Formula  Symmetry  Case  Method  Remark  Result
otherwise H-covered diamond(111)  -  reaction H(g) + CH3* → CH2* + H2(g) (abstraction by a radical) at a surface C atom, a neighbouring C bears H, 0.88 nm² cell  RPBE//r2SCAN+rVV10  r2SCAN+rVV10 missed its lab check on barriers  activation barrier relative to the adsorbed state 0.26 eV; ETS − E(separated reactants) 0.34 eV; barrier for the back reaction of the adsorbed products 0.67 eV; overall activation energy, largest rise from any state to a later one, with desorption included 0.34 eV
Co  Fm-3m  free-standing 1.4 nm thick (111) film, 7 atomic layers  RPBE on rescaled PBEsol geometries  -  g(EF), electronic density of states per atom at the Fermi level 1.40 states/(eV atom)
restructured, hydroxylated h-La2O3(0001) surface bearing OH, after OH-to-F exchange at 2.5 sites per nm²  -  removal of one surface atom as LaF3(g), 1.20 nm^2 surface supercell  HSE06//r2SCAN+rVV10  not checked against measurements; an upper bound  minimum removal energy over the sites sampled, any ligands coming from the surface 5.18 eV
orthorhombic Pca2₁ HfO2  -  +2% biaxial strain in the (111) plane of the film  r2SCAN meta-GGA  not checked against measurements  a-axis lattice parameter 5.299 Å; lattice constant b 5.071 Å; c-axis length 5.091 Å
a single Pt adatom on one layer of pseudomorphic Pt on W(110)  -  -  RPBE  the same calculation in r2SCAN+rVV10 missed its lab check on metal adatoms; the added element's arrangement is assumed  adatom adsorption energy E_ads (gas-phase atom as zero, negative if bound) -3.924 eV
neutral Ar atom interacting with a neutral Os atom in vacuum  -  lowest-energy state found, separate α and β spatial orbitals  scalar-relativistic Hartree-Fock  unlike r2SCAN's  N↑ − N↓ at 1.6 Å separation 4; N↑ − N↓ at 1.8 Å separation 4
clean Cu(110) surface after uptake of 8.4 Br atoms/nm²  -  0.72 nm^2 surface supercell  r2SCAN+rVV10  -  total number of ruptured back bonds in the cell 0.0
CH4 on an otherwise clean Rh(111) surface  -  molecular adsorption, coverage 1.01 nm⁻²  rev-vdW-DF2  the same calculation in r2SCAN+rVV10 missed its lab check  ΔE_ads (negative means binding) -0.14 eV
TiN(001)/a-HfO2/TiN(001) (+5.2 O/nm²)  -  Hf atom (bonded to 7 O at 2.05 to 2.40 Å; 2.5 Å from the defect's centre; 3.5 Å into the amorphous HfO2 from the electrode's outer plane) at an O vacancy (2.1 Å into the amorphous HfO2 from the electrode's outer plane) in a stack  LAK ΔSCF on r2SCAN geometries  atoms' shifts narrowly missed their lab check; one small model of the interface; the stack has a lower, rebuilt form; a final state screened by an electron from the metal, up to 1 eV under the poorly screened one; the oxide's binding energies are probably too high  ΔBE (Hf 4f, Fermi-referenced solid minus vacuum-referenced HfF4 gas) -8.15 eV
gaseous HfCl3(OAc)  -  name: (acetato)trichlorohafnium  binary-encounter-Bethe (BEB) theory on Hartree-Fock orbitals with an ωB97M-V threshold  not checked against measurements; Hartree-Fock's electronic state may differ from DFT's  electron collisional ionisation rate coefficient in a Maxwellian plasma with kT_e = 2 eV 2e-16 m³/s; electron collisional ionisation rate coefficient in a Maxwellian plasma with kT_e = 3 eV 2.2e-15 m³/s; electron collisional ionisation rate coefficient in a Maxwellian plasma with kT_e = 5 eV 1.8e-14 m³/s; electron collisional ionisation rate coefficient in a Maxwellian plasma with kT_e = 10 eV 1.1e-13 m³/s
As_Se in free-standing monolayer 2H-WSe2  -  -  r2SCAN+rVV10 + SOC  depends on the cell's size; a carrier spreads over the cell; such values missed their lab check  E(0/−) - E_VBM 0.40 eV; E_CBM - E(0/−) 1.01 eV; CTL (0/-1) w.r.t. vacuum -4.69 eV
Al1 N1  P63mc  hexagonal wurtzite, uniaxial [2-1-10] tension superimposed on a constant hydrostatic tensile preload of 2 GPa, other stresses relaxed, stress and strain zeroed after preloading  r2SCAN meta-GGA  -  enthalpy change ΔH at a tensile strain of 15% 189.4 meV/atom; enthalpy change ΔH at a tensile strain of 17.5% 243.4 meV/atom; enthalpy change ΔH at a tensile strain of 18.2% 257.9 meV/atom; enthalpy change ΔH at a tensile strain of 18.8% 270.7 meV/atom